{"compound": "Ru (0001), bare", "system": "reaction Ru(dmbd)(CO)3 → Ru(dmbd)(CO)2* + CO* (Ru(dmbd)(CO)3 = tricarbonyl(2,3-dimethylbutadiene)ruthenium) at a full inhibitor layer of acetylacetone (enol) (bound by Hacac → C5H7O2* + ½ H2; 2.5 per nm²), less one molecule per cell,, in-plane cell area 1.57 nm², pressure of the gas 10 Pa", "method": "transition-state theory on optB88-vdW//r²SCAN+rVV10", "remark": "not checked against measurements; a higher saddle may lie on the way; an upper limit; the rate leaves out the wait in a deeper state, so may be far too fast; with estimated vibrations", "base-10 logarithm of the reactive sticking coefficient, 250 °C": 0.0}
{"compound": "In-Ga-Zn oxide (amorphous, 1:1:2 metal atomic ratio)", "system": "Zn atom (bonded to 4 O at 1.91 to 2.03 Å), defect-free, melt-quenched sample 5", "method": "HSE06 on r²SCAN geometries", "remark": "such values missed their lab check; a learned potential made the glass", "C_Q(⁶⁷Zn) [MHz]": 18.3}
{"compound": "amorphous Si3N4 with 4.3 NH2 and 4.3 NH per nm², carrying the product of Mo(C6H6)2 → Mo(C6H6)* + C6H6", "system": "reaction Mo(C6H6)* + H2 → MoH(C6H6)* + H* (with that H on an atom that held the fragment, with further changes of bonds), 1.16 nm² of surface per supercell", "method": "rev-vdW-DF2//r²SCAN+rVV10", "remark": "not checked against measurements; a lower path may exist; includes a rearrangement of the surface; its edge-sharing tetrahedra may be unusually reactive; one patch of a glass that a learned potential made; the adsorbed molecule has a nearly broken bond; the precursor's own reaction is doubtful; the slab has a lower form", "activation energy from the adsorbed state [eV]": 1.29}
{"compound": "gaseous Co(iPr-amd)⁻", "system": "quartet, anion of: (N,N'-diisopropylacetamidinato)cobalt", "method": "ωB97X-D3(BJ)", "remark": "a ground state's spin is unsure", "Hirshfeld charge of the cobalt atom [e]": -0.42, "Hirshfeld charge on the N,N'-diisopropylacetamidinato ligand [e]": -0.58, "unpaired spin population on cobalt from Hirshfeld analysis": 2.83, "Hirshfeld spin population on the N,N'-diisopropylacetamidinato ligand": 0.16}
{"compound": "Ge (germanium)", "system": "substitutional manganese atom, spin magnetic moments of 4 and 5 μB in charge states -1 and -2, respectively", "method": "DD-r²SCAN", "remark": "such barriers missed their lab check, and real ones can be far lower", "classical electron capture barrier at charge -1 from the configuration coordinate diagram [eV]": 0.20, "electron capture barrier from Marcus theory (initial charge state -1) [eV]": 0.28, "hole capture barrier from Marcus theory (initial charge state -2) [eV]": 0.64}
{"compound": "Si(100)-p(2×2) (clean, buckled dimers)", "system": "band of the symmetric C-H stretch of CH3 bonded to N (the higher in wavenumber of 2 such; one mode per cell) at the reacting site after the step Hf(NEtMe)4 → Hf(NEtMe)3* + NEtMe*, computational cell 1.2 nm² in area", "method": "r²SCAN+rVV10", "remark": "not checked against measurements; this method's intensities are noisy on Si and Ge, and weak ones by twofold or more; the product may have lower forms", "infrared band strength per cell for out-of-plane polarisation [km/mol]": 0.1}
{"compound": "O-doped InAs (F-43m, 2.8×10²⁰ cm⁻³, 1.56% of As sites substituted)", "system": "periodically repeated neutral impurity, at the pure host's r2SCAN+rVV10 lattice constants, SOC not included", "method": "LAK on r²SCAN geometries", "remark": "not checked against measurements; its carriers are neither clearly free nor bound", "conduction band velocity renormalization v/v_undoped at the nominal Fermi level for one electron per dopant (corrected for Brillouin-zone folding)": 0.67, "Bloch character of the unfolded conduction band at the filling level for one electron per dopant atom [%]": 81, "fraction of conduction-band weight on oxygen at the level one electron per dopant would fill to [%]": 1.6, "projected weight of the undoped conduction band on the atom to be replaced, at the level one electron per dopant would reach [%]": 0.6}
{"compound": "wurtzite Zn0.67Mg0.33O with Be on 8.33% of the cation sites", "system": "stress-free, one quasi-random Zn28Mg16Be4O48 cell", "method": "r²SCAN+rVV10", "mean BEC of O perpendicular to c [e]": -1.96, "mean Z*33 of O (3 ∥ c) [e]": -2.02}
{"compound": "an isolated pair of neutral As and Bi atoms", "system": "lowest electronic state found, relative to the separate atoms", "method": "scalar-relativistic ωB97M-V", "remark": "not checked against measurements", "V(r = 0.8 Å) [eV]": 620.3, "V(r = 0.9 Å) [eV]": 381.3, "V(r = 1 Å) [eV]": 237.3}
{"compound": "BH₂N(C(CH₃)(NCH₃))(CH₃) surface species on cobalt (0001)", "method": "rev-vdW-DF2", "C–C bond length in the adsorbate [Å]": 1.50}
{"compound": "wet chemical oxidation of the Ge-Si bond in SiGe (cluster model Ge(SiH₃)(OH)₂-SiH₃) by aqueous H₂O₂", "system": "3 extra explicit H2O, [etchant] = 1 M, multistep oxidation pathway", "method": "r²SCAN-D4/SMD//B3LYP-D4", "remark": "this method missed its lab check; the change with temperature is unreliable; ωB97M-V's barriers for Ge and SiGe are far above those from measured etch rates", "log10 of the Eyring rate constant per bond (s⁻¹) at 80 °C and 1 M etchant": 1.1}
{"compound": "vapor-phase elimination of atomic Cl from V(CF₃)Cl₃ to give V(CF₃)Cl₂", "method": "B2GP-PLYP-D3(BJ)//ωB97X-D3(BJ)", "remark": "not checked against measurements", "bond cleavage energy at 0 K [eV]": 3.56}
{"compound": "m-zirconium oxide", "system": "hydrogen-niobium pair (Hᵢ–Nb_Zr), defect charge 0, C1 point symmetry", "method": "HSE06 at r²SCAN's lattice", "length of the defect's H-Nb bond [Å]": 1.695}
{"compound": "C₂H₆* on the Si-terminated hexagonal MoSi₂(10-11) surface", "method": "rev-vdW-DF2", "remark": "this method missed its lab check", "adsorption energy (negative values indicate binding) [eV]": -0.25, "E_f (vs. CH₄(g), H₂(g)) [eV]": 0.47}
{"compound": "reaction AlH2(acac)* → AlH(acac)* + H* on Al/Rh-terminated RhAl(110)", "system": "acac: acetylacetonate", "method": "RPBE//rev-vdW-DF2", "Ea from the adsorbed reactant [eV]": 0.11, "apparent activation barrier, referenced to the gas-phase reactant [eV]": -2.19}
{"compound": "gaseous BFCl⁻", "system": "singlet, anion of: chlorofluoroboron", "method": "ωB97X-D3(BJ)", "ZPVE [eV]": 0.110}
{"compound": "gas-phase ion-pair formation e⁻ + SnMe3(OSiH3) → SnMe2(OSiH3)⁺ + CH3⁻ + e⁻", "method": "B2GP-PLYP-D3(BJ)//ωB97X-D3(BJ)", "remark": "not checked against measurements", "thermochemical threshold at 0 K [eV]": 9.61}
{"compound": "the reaction Ti(CH3)Cl3(g) + 7/2 SiH3N(CH3)2(g) → TiSi2(s) + 7/2 CH3NCH2(g) + 3/2 SiCl2(g) + 13/2 H2(g) + CH4(g)", "method": "ωB97M(2) with measured sublimation enthalpies and rev-vdW-DF2's formation energy of the solid", "remark": "the same calculation in ωB97M-V missed its lab check", "ΔH_rxn(298 K) [eV]": 5.24}
{"compound": "oxidation of the Ge–Si bond in Ge(SiH₃)(OH)₂-SiH₃ (a cluster model of SiGe) by aqueous H₂O₂ in the presence of F⁻", "system": "stepwise oxidation mechanism, with 3 additional explicit waters, etchant as a preformed complex at 1 M", "method": "ωB97M-V/SMD//B3LYP-D4", "remark": "this method missed its lab check; ωB97M-V's barriers for Ge and SiGe are far above those from measured etch rates", "Gibbs free energy barrier at 25 °C (largest rise from the reactants or any preceding minimum) [kJ/mol]": 69.4, "log₁₀(k_TST/s⁻¹) per bond (25 °C, [preassociated etchant] = 1 M)": 0.6}
{"compound": "Si₂N₂O (amorphous)", "system": "reaction Si-O + NH3 → Si-NH2 + H-O of one molecule with one Si-O bond, minimum over the sampled bonds of this type", "method": "rev-vdW-DF2 on r²SCAN+rVV10 geometries", "remark": "the same calculation in r2SCAN+rVV10 missed its lab check on reaction energies; a learned potential made the glass; the attacked bond doesn't fully break", "overall reaction energy from the free gas molecule and guest-free glass to the product (negative if downhill) [eV]": -0.24}
{"compound": "monoclinic HfO2", "space_group": "P21/c", "system": "interstitial Co, net spin 2 μB at charge +3 and 1 μB at charge +2", "method": "HSE06", "remark": "the host also self-traps holes; such energies were too low in their lab check", "photon energy of vertical emission on hole capture at charge +2, if radiative [eV]": 0.18, "vertical photoionisation energy for hole release from charge state +3 [eV]": 1.92}
{"compound": "α-cristobalite SiO₂(101) surface with 4.9 single silanol groups per nm²", "system": "C atom (in C2H6GaO; bonded to 2 H, C and Ga) of the adsorbed product of the step O-GaEt2* + H2O → O-GaEt(OH)* + C2H6 (earlier: GaEt3 binds at O-H and loses Et as C2H6), adsorption density 0.61 nm⁻²", "method": "HSE06 ΔSCF on r²SCAN+rVV10 geometries", "remark": "not checked against measurements; the product may have lower forms", "core-level C 1s binding-energy shift (relative to C bonded to 2 H, C and Ga in gaseous GaEt3) [eV]": 0.51}
{"compound": "an isolated pair of neutral Se and Lu atoms", "system": "lowest electronic state found, classical scattering by the repulsive part of the potential, by centre-of-mass energy", "method": "scalar-relativistic CCSD(T)", "remark": "not checked against measurements; less sure, as one determinant describes the pair poorly", "momentum-transfer cross section at 100 eV [Å²]": 4.79, "momentum-transfer cross section at 300 eV [Å²]": 3.03, "momentum-transfer cross section at 1000 eV [Å²]": 1.70}
{"compound": "H-adsorbed diamond(100) (θ = 11.9 H/nm², clean starting surface: 2×1, symmetric dimers)", "system": "removal of one surface atom as CH4(g), periodic surface cell, 1.01 nm² in area", "method": "r²SCAN+rVV10", "remark": "not checked against measurements; an upper bound; r2SCAN+rVV10's magnetism here may be an artefact", "energy of removal at the most favourable site found, using surface ligands where any are needed [eV]": 8.87}
{"compound": "amorphous Ga-Zn oxide (Ga:Zn = 2:1)", "system": "O atom (bonded to 2 Ga and 2 Zn; 3.00 Å from the defect) at an O vacancy (charge 0; the missing O was bonded to 2 Ga and 1 Zn; nearest metals Ga at 1.5 Å, Ga at 1.7 Å, Zn at 2.2 Å, Ga at 3.2 Å and Ga at 3.3 Å)", "method": "LAK on r²SCAN geometries", "remark": "such values missed their lab check; a learned potential made the glass", "¹⁷O QCC (C_Q) [MHz]": -3.16}
{"compound": "aqueous Si–N bond cleavage by OH⁻ at a Si(NH₂)-NH corner site of the Si₄(NH)₆ cage model of silicon nitride (other corners H-terminated)", "system": "3 additional explicit water molecules, 1 M etchant, associative mechanism", "method": "PBE0-D3(BJ)/SMD//B3LYP-D4", "remark": "this method missed its lab check", "relative Gibbs energy of the pre-reactive complex (25 °C, separated reactants as zero) [kJ/mol]": 22.4, "Gibbs free energy of the first transition state (Si-O bond formation) relative to the separated reactants at 25 °C [kJ/mol]": 54.5, "Gibbs free energy change for forming the intermediate adduct from the separated reactants at 25 °C [kJ/mol]": 25.4, "ΔG_TS2 (Si-N breaking + H transfer, T = 25 °C, relative to the free reactants) [kJ/mol]": 33.6, "relative Gibbs energy of the post-reaction complex (25 °C, separated reactants as zero) [kJ/mol]": -88.5}
{"compound": "TaSi2", "space_group": "P6222", "system": "interstitial B", "method": "PBEsol + defect scattering theory", "remark": "not checked against measurements", "direction-averaged residual resistivity per atomic percent in the dilute limit [μΩ cm per at.%]": 30.1}
{"compound": "IrCa₅", "space_group": "Pnma", "system": "relaxed using the r2SCAN functional, c the shortest axis and b the longest", "method": "LAK", "areal ballistic conductance for transport normal to the (001) plane [×10¹⁵ S/m²]": 0.256, "areal ballistic conductance for transport normal to the (100) plane [×10¹⁵ S/m²]": 0.263, "areal ballistic conductance for transport normal to the (010) plane [×10¹⁵ S/m²]": 0.242, "areal ballistic conductance for transport normal to the (110) plane [×10¹⁵ S/m²]": 0.256, "areal ballistic conductance for transport normal to the (101) plane [×10¹⁵ S/m²]": 0.248, "areal ballistic conductance for transport normal to the (011) plane [×10¹⁵ S/m²]": 0.257}
{"compound": "gaseous ZrF2Cl2", "method": "PBE0-D3(BJ)", "molecular dipole [D]": 0.07, "HOMO level [eV]": -9.78, "calculated ε_LUMO − ε_HOMO [eV]": 7.57, "E_ZPE [kJ/mol]": 17.2, "S°_298 [J/(mol K)]": 359, "harmonic frequency of the strongest IR band [cm⁻¹]": 686}
{"compound": "Mo3Al", "space_group": "Pm-3n", "system": "free-standing 0.93 nm thick (100) film, 7 atomic layers, both faces Al/Mo-terminated", "method": "r²SCAN", "remark": "not checked against measurements", "per-atom excess energy E_exc vs. bulk (0 K, extra atoms vs. Al metal) [eV per atom]": 0.555, "0 K surface excess energy per nominal area with a metallic Al reservoir for off-stoichiometric atoms [J/m^2]": 2.72}
{"compound": "amorphous TiO2 with 4.1 OH per nm²", "system": "reaction O-[C5H13O2Si]* + HfCl4 → O-HfCl3* + [C5H13O2Si]Cl* at a full inhibitor layer of trimethoxy(propyl)silane (bound by Si(nPr)(OMe)3 + H* → SiC5H13O2* + CH4O; 2.0 per nm²), 1.46 nm² cell, gas at 10 Pa", "method": "transition-state theory on HSE06-D3(BJ)//r²SCAN+rVV10", "remark": "not checked against measurements; from a constrained structure, not a true saddle; one patch of a glass that a learned potential made; the top may be a constrained point on the way into the layer; with estimated vibrations", "log10 of the first-order rate constant for reaction of the adsorbed species, in s⁻¹, at 250 °C": 5.4}
{"compound": "gaseous SiMe2(SH)", "system": "name: dimethyl(sulfanyl)silicon", "method": "ωB97M-V without VV10//ωB97X-D3(BJ)", "μ_tot [D]": 1.46}